According to r²SCAN, an O atom (bonded to 2 In and 1 Ga; 2.88 Å from the defect) at interstitial H (charge +1; as a hydroxyl; nearest metals Zn at 2.5 Å, Zn at 2.5 Å, Ga at 2.5 Å, In at 2.7 Å and In at 3.2 Å) in a-In–Ga–Zn–O with cation ratio In:Ga:Zn = 2:1:2 (remark: such values missed their lab check; a learned potential made the glass) has a ¹⁷O quadrupolar coupling constant C_Q of 4.29 MHz and an electric-field-gradient (EFG) asymmetry η of 0.50.
According to PBEsol on HSE06 geometries, a scandium–tungsten defect pair (ScHf–WHf) in ordered Hf0.5Zr0.5O2 (No. 7) (polar orthorhombic phase, Hf and Zr in alternate (001) planes, charge 0, spin 1/2, about C1 symmetry, nucleus: Zr with 7 O at 2.03 to 2.25 Å, 3.47 Å from the atom with the most spin) (remark: not checked against measurements) has a quadrupole interaction constant eQV_zz/h for zirconium-91 of 21.8 MHz.
At the HSE06-D3//r2SCAN+rVV10 level, SiH2I2 adsorbed at the bare (110) facet of In0.5Ga0.5As (coverage 0.69 per nm², intact) (remark: the same calculation in r2SCAN+rVV10 missed its lab check; the alloy is an ordered stand-in; at best metastable, as a reacted form is lower in r2SCAN+rVV10) shows an adsorption energy (negative if bound) of -1.21 eV.
According to r2SCAN+rVV10, Pca2₁ HfO2 with 6.25% Ba on cation sites, compensated by vacancies on 3.12% of O sites ((111) film at -2% biaxial strain, one quasi-random Hf30Ba2O62 cell, single domain, axis 1 the long one and 3 along the polarization as counted from fluorite) (remark: not checked against measurements) has a piezoelectric strain coefficient d33,f of a clamped thin film, normal to the film plane of -7.56 pm/V.
At the RPBE-D3//r2SCAN+rVV10 level, NH2 on GaN(10-10) with OH on all top Ga sites and H on all top N sites, one per site (coverage 1.01 per nm², intact) (remark: not checked against measurements) shows an adsorption energy (negative if bound) of -0.42 eV.
At the harmonic transition-state theory on optB88-vdW//rev-vdW-DF2 level, the elementary step CHCC* → CHC* + C* on NiAl(100) with Al termination (remark: the same calculation in rev-vdW-DF2 missed its lab check on barriers; a much lower path may exist) shows a log10(k_f/s⁻¹) at 200 °C of -8.8, a log10(k_f/s⁻¹) at 300 °C of -5.0, a log10(k_f/s⁻¹) at 400 °C of -2.3 and a 300 °C reverse rate constant per site at unit coverages, log10(k/s⁻¹) of -6.5.
According to r2SCAN+rVV10, zinc-blende AlN doped with 18.8% Be on the cation sublattice and compensated by 6.25% vacancies on the N sublattice (stress-free, one quasi-random Al39Be9N45 cell) has a V per cation of 20.29 Å^3.
According to ωB97M-V//ωB97X-D3(BJ), the gas-phase dissociation InCp3⁺ → InCp2 + Cp⁺ (remark: not checked against measurements) has a dissociation energy at 0 K of 3.01 eV.
According to harmonic transition-state theory on rev-vdW-DF2, CH3CH2I* → CH3CHI* + H* on Mo(110) precovered with 10.7 F/nm² (1.12 nm² cell) (remark: this method missed its lab check on clean surfaces' barriers; the layer has a lower arrangement that the search missed; the layer rearranges into a higher form than its reference, and a lower one may exist; any barrier to entering the layer is left out) has a decadic logarithm of the reactive sticking coefficient at 300 °C in the absence of blocking by the layer of -5.5.
According to r2SCAN-D4//ωB97X-D3(BJ), gas-phase MoOF4 + (CH3)3CNH2 ⟶ MoO((CH3)3CNH)F3 + HF (remark: the same calculation in ωB97M-V missed its lab check on activation energies) has an enthalpy of activation at 298 K (singlet pathway, from separated reactants) of 18.9 kJ mol⁻¹.
At the RPBE//rev-vdW-DF2 level, SiH2Cl2 adsorbed on Co/Si-terminated CoSi(100) precovered with 4.3 PF3 per nm² (1.17 nm² cell) (remark: the same calculation in rev-vdW-DF2 missed its lab check on clean surfaces; an adsorbed state may be short-lived; it may split as it lands) shows an adsorption energy penalty vs. the clean surface (positive = weaker binding) of 1.30 eV.
At the r²SCAN level, SiO2 (No. 92) (α-cristobalite structure, in tension along [110], other stresses relaxed) (remark: the structure may change to another form before the highest stress; past the first instability in r2SCAN) shows a volume strain ε_V in tension at ε = 52.5% of 33.5 % and a volume strain ε_V in tension at ε = 53.8% of 34.5 %.
At the G0W0@ωB97X-D3(BJ)//ωB97X-D3(BJ) level, gaseous Si(NMe2)2(OEt) (name: bis(dimethylamido)(ethoxo)silicon) (remark: not checked against measurements) shows a negative of the energy of occupied level 13 relative to vacuum, counted from the highest, degenerate levels grouped of 15.5 eV, a negative of the energy of occupied level 14 relative to vacuum, counted from the highest, degenerate levels grouped of 16.3 eV, a negative of the energy of occupied level 15 relative to vacuum, counted from the highest, degenerate levels grouped of 16.4 eV, a negative of the energy of occupied level 16 relative to vacuum, counted from the highest, degenerate levels grouped of 17.3 eV, a negative of the energy of occupied level 17 relative to vacuum, counted from the highest, degenerate levels grouped of 20.2 eV and a negative of the energy of occupied level 18 relative to vacuum, counted from the highest, degenerate levels grouped of 20.9 eV.
According to PBEsol, an ordered alloy with P substituting for 1 of 16 Ge atoms in Ge (No. 227) (neutral Ge15P cell of symmetry R3m, in tension along [111], other stresses relaxed) has a tensile Cauchy stress σ at a strain of 1% of 0.93 GPa, a tensile Cauchy stress σ at a strain of 2.5% of 2.47 GPa, a tensile Cauchy stress σ at a strain of 5% of 4.97 GPa, a tensile Cauchy stress σ at a strain of 7.5% of 7.27 GPa, a tensile Cauchy stress σ at a strain of 10% of 9.22 GPa and a tensile Cauchy stress σ at a strain of 12.5% of 10.7 GPa.
According to r2SCAN with half a core hole, the O atom (of those within 4 Å) whose 1s level changes most at an O vacancy (charge +2) in a-In–Ga–Zn–O with cation ratio In:Ga:Zn = 4:2:3 (remark: such values missed their lab check; a learned potential made the glass; some sites aren't minima in HSE06; some sites include a lasting rearrangement of the glass) has a site-averaged O K-edge XANES onset energy (24 sites, 0.25 Mb cross-section criterion, 1 eV broadening, energy scale aligned with the measured ZnO peak) of 531.67 eV, a lowest O K-edge XAS onset energy among 24 sites (at a cross section of 0.25 Mb, broadened by 1 eV, aligned to the experimental ZnO peak) of 530.54 eV, a 24-site maximum of the O K-shell photoabsorption threshold E_th (0.25 Mb crossing, 1 eV smearing, calibrated to the experimental ZnO peak position) of 533.24 eV, a 1σ spread in the O K-edge onset energy across 24 sites of 0.76 eV, an O K-edge XAS onset energy averaged over the 5 sites coordinated by 2 In, 1 Ga and 1 Zn (at a cross section of 0.25 Mb, broadened by 1 eV, aligned to the experimental ZnO peak) of 531.70 eV and a mean O K-edge absorption onset over the 3 sites bonded to 3 In (cross-section threshold 0.25 Mb, 1 eV broadening, calibrated to the measured ZnO peak) of 531.11 eV.
According to PBEsol on r2SCAN geometries, Si on Al's site (2.9 Å into the amorphous Al2O3 from the electrode's outer plane; nearest its centre are Si at 0.0 Å, O at 1.6 Å and O at 1.6 Å) in a stack of metal-insulator-metal stack (amorphous Al2O3, TaN(001) electrodes, O excess of 4.8 atoms/nm²) (remark: atoms' shifts narrowly missed their lab check; one small model of the interface; the stack has a lower, rebuilt form) has a defect-induced Al 2p BE shift without final-state effects (mean of 2 atoms 3.1 Å from the defect center, higher signed value of the 2 site types there) of 0.27 eV, an initial-state Al 2p XPS shift produced by the defect at a single atomic site 3.2 Å from its center of 0.15 eV, a defect-induced O 1s core-level binding energy shift (initial-state approximation, single atom at 3.2 Å from the defect centre, lower-valued of 2 groups there) of 0.02 eV, a defect-induced initial-state O 1s binding-energy shift for one atom 3.2 Å from the defect center (higher-valued of 2 site types at that distance) of 0.17 eV, an initial-state O 1s XPS shift produced by the defect at a single atomic site 3.3 Å from its center of 0.01 eV and an initial-state O 1s XPS shift produced by the defect at a single atomic site 3.4 Å from its center of 0.04 eV.